[r2SCAN] La₃NiGa₈Al₂ intermetallic (Pmmm): cell volume per atom = 20.3 Å3/atom
[r2SCAN+rVV10] BaSrMgTe3 (Pnma): E_form = -1.70 eV atom⁻¹